DFT results

## Ta2Mo2CN3 [P3m1], under uniaxial strain of -0.5% in the [0001] direction
r2SCAN results
density of states within about 0.2 eV of the Fermi level: 0.305 states/eV per atom
energy relative to the unstrained cell: 0.608 meV/atom
uniaxial stress, positive in tension: -3.500 GPa

## CdIn8 [I4/mmm]
r2SCAN results
remark: doubtful
density of states within about 0.2 eV of the Fermi level: 0.392 states/eV per atom

## Ir8Ni [I4/mmm], biaxially strained by +1% in the (110) plane
PBEsol results
density of states within about 0.2 eV of the Fermi level: 1.111 states/eV per atom
energy relative to the unstrained cell: 5.021 meV/atom
mean in-plane stress, positive in tension: 5.773 GPa

## WRu8 [I4/mmm]
WC results
density of states within about 0.2 eV of the Fermi level: 1.085 states/eV per atom

## ZnSnBi2 [Pmmn]
HSE06 results
density of states within about 0.2 eV of the Fermi level: 0.382 states/eV per atom

## Mn4Fe2GeSi [P-4m2], -2.4% biaxial strain in the (001) plane
TM results
remark: doubtful
density of states within about 0.2 eV of the Fermi level: 0.358 states/eV per atom
spin polarisation near the Fermi level: 73.90 %
largest spin moment on one atom: 2.329 μB

## AgCuBr6 [P312]
LDA results
density of states within about 0.2 eV of the Fermi level: 1.431 states/eV per atom

## Al4NAsSb2 [P3m1], lattice parameters set to Ga4NAsSb2 values
PBEsol results
density of states within about 0.2 eV of the Fermi level: 0.182 states/eV per atom

## WMn4Al [F-43m]
r2SCAN results
density of states within about 0.2 eV of the Fermi level: 0.696 states/eV per atom
spin polarisation near the Fermi level: 60.88 %

## Pt3In [I4/mmm]
r2SCAN results
density of states within about 0.2 eV of the Fermi level: 0.832 states/eV per atom
mean Fermi velocity: 3.631 10⁵ m/s
shear modulus (Hill average): 51.94 GPa
Young's modulus (Hill average): 144.1 GPa
elastic constant C11: 263.8 GPa
elastic constant C12: 176.7 GPa

## Mg3La3Pt2Zn [P-62m]
OFR2 results
density of states within about 0.2 eV of the Fermi level: 0.677 states/eV per atom

## YHfFe2CGe2 [Cm], under an applied pressure of 2.5 GPa
LDA results
density of states within about 0.2 eV of the Fermi level: 0.512 states/eV per atom